Within r2SCAN meta-GGA, InGe2Te3 (Immm) (+1.5% biaxial strain in the (001) plane) is found to have a DOS within ~0.2 eV of E_F of 0.363 states/eV per atom, a strain energy E_s of 3.326 meV per atom and a mean biaxial stress (tension positive) of 1.298 GPa.
Ta3Sn (Pm-3n) (+2% biaxial strain in the (110) plane, other dimensions held) was studied in GGA-PBEsol, where its DOS within ~0.2 eV of E_F equals 1.137 states/eV per atom, its strain energy E_s equals 17.58 meV per atom and its mean biaxial stress (tension positive) equals 7.425 GPa.
Within HSE06+D3(BJ), 3R-Ta2CS2 (+3% (0001) biaxial strain, out-of-plane dimension fixed) is found to have a DOS within ~0.2 eV of E_F of 0.244 states/eV per atom, a strain energy E_s of 32.41 meV per atom and a mean biaxial stress (tension positive) of 10.95 GPa.
VWSi2C4 (P3m1, #156) was studied in WC, where its DOS within ~0.2 eV of E_F equals 0.337 states/eV per atom.
Na2TiN2 (P-3m1, #164) was studied in mTASK, where its DOS within ~0.2 eV of E_F equals 0.263 states/eV per atom.
Mn2Fe3Al4 (P-3m1, #164) (at p = 8 GPa) was studied in HSE06 hybrid DFT (remark: doubtful), where its DOS within ~0.2 eV of E_F equals 0.192 states/eV per atom, its spin polarization ratio near the Fermi energy equals 21.83 % and its maximum site-projected spin moment equals 3.400 μB.
Within HSE06 hybrid DFT, SrMgPd2Hg (I-4m2, #119) is found to have a DOS within ~0.2 eV of E_F of 0.303 states/eV per atom.
Ba2GaSe (Cmcm, #63) (strained +3% in shear between [100] and [001]) was studied in GGA-PBEsol, where its DOS within ~0.2 eV of E_F equals 0.740 states/eV per atom, its strain energy E_s equals 2.772 meV per atom and its shearing stress equals 0.855 GPa.
Within r2SCAN meta-GGA, Zr3TaC2N2 (R-3m, #166) (+2% isotropic strain within the (0001) plane) is found to have a DOS within ~0.2 eV of E_F of 0.294 states/eV per atom, a strain energy E_s of 15.26 meV per atom and a mean biaxial stress (tension positive) of 9.997 GPa.
ScPt3Ge (P4mm, #99) (at the lattice parameters of YPt3Ge) was studied in optB88-vdW, where its DOS within ~0.2 eV of E_F equals 0.385 states/eV per atom.
Within r2SCAN meta-GGA, Co2RhNi2Al5 (Amm2) (-1% biaxial strain in the (010) plane) is found to have a DOS within ~0.2 eV of E_F of 0.477 states/eV per atom, a strain energy E_s of 3.164 meV per atom and a mean biaxial stress (tension positive) of -4.303 GPa.
Within HISS, CoIr3 (I4/mmm, #139) is found to have a DOS within ~0.2 eV of E_F of 0.457 states/eV per atom, a spin polarization ratio near the Fermi energy of -14.45 % and a maximum site-projected spin moment of 2.426 μB.
Y4CuZn (P4/mmm, #123) was studied in OFR2, where its DOS within ~0.2 eV of E_F equals 1.291 states/eV per atom.
Within r2SCAN meta-GGA, CrPd3 (I4/mmm) (-1.6% biaxial strain in the (001) plane) is found to have a DOS within ~0.2 eV of E_F of 1.231 states/eV per atom, a spin polarization ratio near the Fermi energy of 63.97 % and a maximum site-projected spin moment of 3.508 μB.
Hf4CN3 (Cmmm, #65) was studied in GGA-PBEsol, where its DOS within ~0.2 eV of E_F equals 0.264 states/eV per atom.
LaNiO2 (P4/mmm) (+2.4% uniaxial strain along [001]) was studied in optPBE-vdW, where its DOS within ~0.2 eV of E_F equals 0.322 states/eV per atom, its avg. Fermi velocity v_F equals 4.664 10⁵ m/s, its spin polarization ratio near the Fermi energy equals -14.19 % and its maximum site-projected spin moment equals 0.157 μB.
Ca6AlSnO2 (Fm-3m) (+3% biaxial strain in the (001) plane, other dimensions held) was studied in SOGGA, where its DOS within ~0.2 eV of E_F equals 0.570 states/eV per atom, its strain energy E_s equals 13.31 meV per atom and its mean biaxial stress (tension positive) equals 3.154 GPa.
SrFe2Se6 (P-31m, #162) (at p = 0.5 GPa) was studied in GGA-PBEsol (remark: doubtful: the cell's symmetry or starting geometry may have kept it from a lower structure), where its DOS within ~0.2 eV of E_F equals 0.772 states/eV per atom, its spin polarization ratio near the Fermi energy equals 8.46 % and its maximum site-projected spin moment equals 0.776 μB.
As measured, FePd3 (AuCu3 type, Pm-3m) at ambient pressure has an ordered moment of 2.73 μB (for Fe, literature value, atomic order possibly incomplete). L12 FePd3 (Pm-3m) (at 2.5 GPa) was studied in DFT-LDA, where its DOS within ~0.2 eV of E_F equals 1.133 states/eV per atom, its spin polarization ratio near the Fermi energy equals -55.55 % and its maximum site-projected spin moment equals 3.111 μB.
Within r2SCAN meta-GGA, NbV2C (Cmcm, #63) is found to have a DOS within ~0.2 eV of E_F of 0.461 states/eV per atom.
HfPd3 (Pm-3m, #221) was studied in r2SCAN+SOC, where its DOS within ~0.2 eV of E_F equals 0.199 states/eV per atom.
CaPdAs (P-6m2, #187) was studied in LDA (VWN), where its DOS within ~0.2 eV of E_F equals 0.466 states/eV per atom and its avg. Fermi velocity v_F equals 6.155 10⁵ m/s.
Within r2SCAN meta-GGA, Mn7Ni (Pmmm, #47) (remark: doubtful) is found to have a DOS within ~0.2 eV of E_F of 0.914 states/eV per atom, a spin polarization ratio near the Fermi energy of -4.09 % and a maximum site-projected spin moment of 2.788 μB.
Within rVV10, NiTeBr (R3m) (on the lattice of RhTeBr) is found to have a DOS within ~0.2 eV of E_F of 0.955 states/eV per atom, an avg. Fermi velocity v_F of 2.776 10⁵ m/s, a spin polarization ratio near the Fermi energy of 8.63 % and a maximum site-projected spin moment of 0.419 μB.